Computed values

[rVV10] PtLi₂Br₆ in P3̄1m, free-standing 2D crystal, 1 monolayer: cleavage energy = 0.23 J/m²
[DFT-LDA] GaAl₂Te₃ in C2/m: ΔE_f = -0.28 eV/atom